Computed values

zirconium disulfide/MoSSe heterobilayer by r2SCAN+rVV10 with HSE06 band edges (remark: this method failed a lab check: barrier for holes) => valence band offset (MoSSe relative to ZrS$_{2}$) 1.35 eV
Ge/Si0.46875Ge0.53125 on Si0.875Ge0.125(001) by HSE06 + SOC => conduction band offset (Si$_{0.46875}$Ge$_{0.53125}$ relative to Ge) -0.201 eV, valence band offset (Ge relative to Si$_{0.46875}$Ge$_{0.53125}$) 0.500 eV, theoretical bandgap of Ge 0.520 eV, theoretical bandgap of Si$_{0.46875}$Ge$_{0.53125}$ 0.819 eV
strontium lead cadmium oxide (SrPbCdO$_{4}$) (Pmc2$_{1}$, No. 26) by DFT (r2SCAN) => average volume per atom 14.2 Å^3/atom
Zr$_{3}$SiB$_{5}$ (P$\bar{6}$2m, No. 189) by DFT (r2SCAN) => net magnetization 0.00 μ_B/atom
rhodium (001) coating on yttrium orthovanadate (100) by r2SCAN+rVV10 (remark: this method failed a lab check: a work of adhesion's change between two substrates) => interface separation energy 1.22 J/m^2, work of adhesion (lesser of the work of separation and twice the metal surface energy) 1.22 J/m^2, Young's contact angle 127 deg
zinc manganese oxide (ZnMnO$_{2}$) (Pmc2$_{1}$, No. 26) by DFT (r2SCAN) => net magnetization 0.00 μ_B/atom
tetragonal germanium dioxide (101)/tetragonal strontium tungstate (101) by r2SCAN+rVV10 with HSE06 band edges => valence band offset (GeO$_{2}$ relative to SrWO$_{4}$) -0.320 eV, conduction band offset (GeO$_{2}$ relative to SrWO$_{4}$) -2.52 eV
monolayer GaSe on MoSi2(110) by r2SCAN+rVV10 => unrelaxed W$_{sep}$ 0.563 J/m^2, equilibrium interlayer distance d$_{eq}$ 2.94 Å, WF of the contact 4.18 eV, ΔE$_{vac}$ on adding the sheet -0.239 eV
film of cubic Ba$_{3}$SnO (100) on orthorhombic molybdenum diphosphide (021) by r2SCAN+rVV10 => work of separation per unit area 1.61 J/m^2, shortest film–substrate distance 3.05 Å, work function difference (Ba$_{3}$SnO minus MoP$_{2}$) -2.16 eV
fcc aluminum (111) contact to trigonal silica (01$\bar{1}$1) by r2SCAN+rVV10 with HSE06 band edges (remark: this method failed a lab check: a barrier's change between two metals on one substrate) => n-type SBH 3.83 eV, p-type SBH 4.03 eV; vs experimental value: Al on SiO2 (amorphous): Schottky barrier for electrons 3.2 eV (typical value)
V(110) on LiYF4(112) (scheelite structure) by r2SCAN+rVV10 with HSE06 band edges => n-type SBH 3.64 eV
Au$_{3}$Ta/amorphous zirconia by DFT (r2SCAN) (remark: a learned potential made the glass) => vacuum work function of the separated metal slab 4.62 eV, rigid work of separation 1.43 J/m^2
In$_{0.625}$Ga$_{0.375}$As$_{0.6875}$P$_{0.3125}$/In$_{x}$Al$_{1-x}$As (x = 0.25) (substrate: InP(001)) by HSE06 + SOC => conduction band offset (In$_{0.25}$Al$_{0.75}$As relative to In$_{0.625}$Ga$_{0.375}$As$_{0.6875}$P$_{0.3125}$) 0.724 eV, valence band offset (In$_{0.625}$Ga$_{0.375}$As$_{0.6875}$P$_{0.3125}$ relative to In$_{0.25}$Al$_{0.75}$As) 0.220 eV, theoretical bandgap of In$_{0.625}$Ga$_{0.375}$As$_{0.6875}$P$_{0.3125}$ 0.810 eV, theoretical bandgap of In$_{0.25}$Al$_{0.75}$As 1.75 eV
ditungsten pentoxide (W$_{2}$O$_{5}$) (C2/c, No. 15) by DFT (r2SCAN) => average volume per atom 11.7 Å^3/atom
In$_{x}$Ga$_{1-x}$As (x = 0.875)/In$_{0.8125}$Al$_{0.1875}$As$_{0.375}$P$_{0.625}$ (substrate: InAs(001)) by HSE06 + SOC => conduction band offset (In$_{0.8125}$Al$_{0.1875}$As$_{0.375}$P$_{0.625}$ relative to In$_{0.875}$Ga$_{0.125}$As) 0.524 eV, valence band offset (In$_{0.875}$Ga$_{0.125}$As relative to In$_{0.8125}$Al$_{0.1875}$As$_{0.375}$P$_{0.625}$) 0.206 eV, theoretical bandgap of In$_{0.875}$Ga$_{0.125}$As 0.256 eV, theoretical bandgap of In$_{0.8125}$Al$_{0.1875}$As$_{0.375}$P$_{0.625}$ 0.986 eV
film of cubic titanium nitride (100) on 4H silicon carbide (10$\bar{1}$0) by r2SCAN+rVV10 (remark: this method failed a lab check: work of separation) => work of separation per unit area 1.90 J/m^2
SiH/ZrSSe heterobilayer by r2SCAN+rVV10 (remark: unreliable, as it has next to no gap) => interfacial binding energy (E$_{b}$) 8.69 meV Å⁻², van der Waals gap 2.73 Å, interlayer dipole step -0.0718 eV
NH$_{4}$NaLi$_{2}$Lu$_{2}$Be$_{2}$ScF$_{17}$ (R3, No. 146) by DFT (r2SCAN) => average volume per atom 10.6 Å^3/atom
fcc lead (110) contact to hexagonal aluminum nitride (11$\bar{2}$0) by r2SCAN+rVV10 with HSE06 band edges (remark: this method failed a lab check: a barrier's change between two metals on one substrate) => n-type SBH 2.69 eV, p-type SBH 2.95 eV
film of orthorhombic bismuth trifluoride (101) on rhombohedral potassium lutetium sulfide (0001) by r2SCAN+rVV10 => work of separation per unit area 0.757 J/m^2, shortest film–substrate distance 2.55 Å, dipole potential step across the interface 5.24 eV
film of γ-Li$_{3}$PO$_{4}$ (100) on orthorhombic zinc silicon nitride (100) by r2SCAN+rVV10 => work of separation per unit area 2.00 J/m^2, shortest film–substrate distance 1.83 Å, dipole potential step across the interface -2.60 eV
film of cubic rubidium calcium fluoride (110) on cubic cadmium selenide (110) by r2SCAN+rVV10 => work of separation per unit area 0.730 J/m^2, shortest film–substrate distance 2.24 Å, dipole potential step across the interface -0.166 eV
Al$_{2}$HgMg$_{4}$Te$_{4}$Se$_{4}$ (I$\bar{4}$m2, No. 119) by derived from HSE06 and from an estimate of the branch point (r2SCAN+rVV10) => E$_{BP}$ − E$_{CBM}$ (shifted) -0.82 eV
P63/mmc Ru(10-10) on Pbam Ti9Se2(010) by r2SCAN+rVV10 => work of separation per unit area 3.89 J/m^2, shortest film–substrate distance 2.27 Å, work function difference (Ru minus Ti$_{9}$Se$_{2}$) 0.815 eV